Cu substituting for Al (3-fold site) in Mg3FeAl9Si5 in P-62m (1 in 18) was studied in DFT-PBEsol, where its ΔE_sub equals 0.3 eV.